Computed values

According to rev-vdW-DF2, CoIr5Si3 (space group I-4m2, #119) has an average DOS within approximately ±0.2 eV of the Fermi level of 0.974 states/eV per atom.

According to DFT-LDA, CCo2MgRh (space group P4/mmm, #123) (biaxially strained by +0.75% in the (001) plane) (remark: doubtful: the smearing may have much effect on the result) has an average DOS within approximately ±0.2 eV of the Fermi level of 0.923 states/eV per atom, a degree of spin polarisation around EF of -19.83 %, a maximum local spin moment of 0.275 μ_B, a magnetocrystalline anisotropy energy (positive for an easy axis) of -0.006 meV/atom, a magneto-crystalline anisotropy energy (MAE) per volume (positive values favour an easy axis) of -0.078 MJ/m³ and an orbital magnetic moment of the most magnetic element of 0.003 μ_B.

At the hybrid DFT (HSE06) level, Ag2Al5Cu2Ir (space group Cm, #8) shows an average DOS within approximately ±0.2 eV of the Fermi level of 0.219 states/eV per atom.

At the DFT (PBEsol) level, CeInPt4 (space group F-43m, #216) (biaxially strained by +1% in the (001) plane) shows an average DOS within approximately ±0.2 eV of the Fermi level of 0.798 states/eV per atom, a ΔE vs. the undeformed cell of 2.658 meV/atom and a direction-averaged in-plane stress σip (positive for tension) of 2.291 GPa.

At the HSEsol level, CP2Sc4 (space group I4/mmm, #139) shows an average DOS within approximately ±0.2 eV of the Fermi level of 0.624 states/eV per atom.

At the r2SCAN+D3(BJ) level, PtS2Se4V2 (space group C2/m, #12) shows an average DOS within approximately ±0.2 eV of the Fermi level of 0.229 states/eV per atom.

Experimentally, unstrained MnAl (τ, P4/mmm) has an ordered moment of 1.94 μB (for Mn). According to DFT (r2SCAN), manganese aluminum (space group P4/mmm, #123) (uniaxially strained by -2.25% along [001]) has an average DOS within approximately ±0.2 eV of the Fermi level of 0.517 states/eV per atom, an avg. Fermi velocity vF of 5.015 10⁵ m/s, a degree of spin polarisation around EF of -47.02 %, a maximum local spin moment of 2.762 μ_B, a ΔE vs. the undeformed cell of 1.398 meV/atom and a uniaxial tensile stress (negative in compression) of -2.087 GPa.

According to DFT (r2SCAN), CaGe2ScZn2 (space group P-3m1, #164) (using the CaScCu2Ge2 cell parameters) has an average DOS within approximately ±0.2 eV of the Fermi level of 0.339 states/eV per atom.